Calculated properties

Crystal  Symmetry  Functional  Result
Mn₄Co₃Pt intermetallic  Pmmm, #47  r²SCAN  saturation magnetization 2.00 T; electron spin polarisation at εF 84 %
Ce2PdSi3  P6/mmm  r²SCAN  product of resistivity and electron mean free path along the least favourable axis 47.6 ×10⁻¹⁶ Ω m²
YHfCu intermetallic  I4/mmm, #139  r²SCAN  volume 22.2 Å³ per atom
ScZrGa₄ intermetallic  Immm, #71  r²SCAN  DOS at the Fermi level 0.30 per eV per atom
SrMgAg₄In₂ intermetallic  R3̄m, #166  r²SCAN  bare intraband plasma frequency ħω_p 5.98 eV; lowest unscreened intraband plasma energy over electric-field directions 4.75 eV; lowest plasmon frequency 8.18 eV; plasmonic FOM (−Re ε/Im ε) at 633 nm 0.98; percentage of solar radiation absorbed by an opaque slab 27 %; VLT (10 nm film) 33 %
BaV2F12  C2  r2SCAN+rVV10  Pugh's ductility index (B/G) 3.60; speed of sound (longitudinal) 2.86 km s⁻¹; shear sound velocity 1.29 km s⁻¹; Debye velocity 1.45 km s⁻¹; θD 180 K; minimum lattice thermal conductivity 0.52 W/m·K
lithium magnesium chromium oxide (LiMgCrO₄)  Cmcm, #63  r2SCAN+U  ΔE_hull 59 meV per atom; calculated density 3.31 g/cm³
MgZr7  Fm-3m  r²SCAN  real dielectric function ε1(633 nm) -6.6; imaginary part of the dielectric function at 633 nm 17
YSn3  Cmcm  r²SCAN  EFG tensor eigenvalue Vzz for Y -1.07 ×10²¹ V/m²; asymmetry parameter of the electric field gradient at Y 0.66
scandium titanium nitride (Sc₂TiN₃)  I4/mmm, #139  r²SCAN  average interband dielectric loss factor ε″ over the 800–2500 nm band 0.78
LiEuAs  Pnma  r²SCAN  elastic constant C11 83.8 GPa; elastic constant C12 22.7 GPa; elastic constant C13 25.0 GPa; elastic constant C22 100 GPa; elastic constant C23 35.7 GPa; elastic constant C33 52.3 GPa
magnesium scandium uranium nitride (Mg₂ScUN₄)  P2/m, #10  HSE  computed band-gap energy 2.65 eV